transition-state theory on r2SCAN+rVV10 (no better than guessing on published processes) predicts that the initial uptake of trichloro(cyclopentadienyl)hafnium after the inhibitor bis(dimethylamino)dimethylsilane (100 Pa; a layer with a one-molecule gap in each cell wherever it stays) on bare Cu(111) versus amorphous HfO2 with 6.7 OH per nm² (precursor at 10 Pa) (remark: this method missed its lab check on sticking probabilities; first steps on ideal surfaces, not a film's selectivity; one patch of a glass that a learned potential made; the limits are for a further step that takes 1 s or no time; this approach missed its lab check on selectivity; uptake on HfO2 may be too high) has a log10 uptake-rate ratio, Cu(111) over HfO2, at 150 °C (lower bound) of -2.9, a log10 uptake-rate ratio, Cu(111) over HfO2, at 250 °C (lower bound) of -5.7, a log10 uptake-rate ratio, Cu(111) over HfO2, at 350 °C (lower bound) of -7.1, an upper bound of log_10(r_Cu(111)/r_HfO2), r = uptake rate, at 150 °C of 0.0, an upper bound of log_10(r_Cu(111)/r_HfO2), r = uptake rate, at 250 °C of 0.1 and an upper bound of log_10(r_Cu(111)/r_HfO2), r = uptake rate, at 350 °C of 0.5.